Calculated properties

Li5CuCl6 (C2/m) / DFT (LDA) (remark: doubtful) / hole eff. mass (directional harmonic avg.) 6.551 m_0
Sc2In3GaN6 (Cm), -1.2% biaxial strain in the (001) plane / DFT (LDA) (remark: doubtful) / hole eff. mass (directional harmonic avg.) 0.850 m_0
Sc2LuAlO6 (R3) / PW91 / hole eff. mass (directional harmonic avg.) 1.983 m_0
ordered Bi2Se0.5Te2.5, 2D sheet, uniaxial Δa/a_0 = +1%, with a the shortest lattice vector / DFT-PBE (remark: doubtful) / hole eff. mass (directional harmonic avg.) 0.729 m_0
monoclinic InO6Sc3 (Cm) / LAK / hole eff. mass (directional harmonic avg.) 2.721 m_0
Li2TaAsO6 (R3), on the lattice of Li2TaNbO6 / vdW-DF / hole eff. mass (directional harmonic avg.) 5.545 m_0
rhombohedral manganese phosphorus triselenide (MnPSe3) (R-3), +4.5% shear deformation between [11-20] and [1-100] / rev-vdW-DF2 (remark: doubtful) / hole eff. mass (directional harmonic avg.) 1.028 m_0
orthorhombic magnesium sulphate (MgSO4) (Cmcm) / SCAN / hole eff. mass (directional harmonic avg.) 2.119 m_0
tetragonal Al3AsP2 (I-4m2) / rev-vdW-DF2 / hole eff. mass (directional harmonic avg.) 0.308 m_0 / shear modulus (VRH average) 44.72 GPa / modulus of elasticity (Hill average) 112.6 GPa / second-order elastic constant C11 146.6 GPa / second-order elastic constant C12 29.60 GPa
rhombohedral GaIn2O6Sc (R3) / DFT (LDA) (remark: doubtful) / hole eff. mass (directional harmonic avg.) 1.978 m_0
trigonal CdS3Zn2 (P3m1), uniaxial strain ∥ [1-100]: -3.6%, transverse dimensions constant / TPSS / hole eff. mass (directional harmonic avg.) 0.548 m_0 / energy relative to the unstrained structure 13.06 meV/atom / stress along the uniaxial loading direction (positive for tension) -3.640 GPa
tetragonal magnesium hafnate (MgHfO3) (P4mm) / mBJ (remark: doubtful) / hole eff. mass (directional harmonic avg.) 2.268 m_0
SnHf2SiO8 (P2) / DFT (LDA) (remark: doubtful) / hole eff. mass (directional harmonic avg.) 1.960 m_0
monoclinic tungsten(VI) oxide (P2_1/c), biaxial ε_∥ = -1.6%, (001) plane / DFT-PBE / hole eff. mass (directional harmonic avg.) 1.804 m_0
tetragonal lithium indium telluride (LiInTe2) (I-42d), at the lattice parameters of LiGaTe2 / DFT-PBEsol / hole eff. mass (directional harmonic avg.) 0.315 m_0 / shear modulus (VRH average) 8.63 GPa / modulus of elasticity (Hill average) 24.16 GPa / second-order elastic constant C11 48.49 GPa / second-order elastic constant C12 32.87 GPa
orthorhombic AlB3N4 (Imm2), 1.5 GPa / rev-vdW-DF2 (remark: doubtful) / hole eff. mass (directional harmonic avg.) 1.073 m_0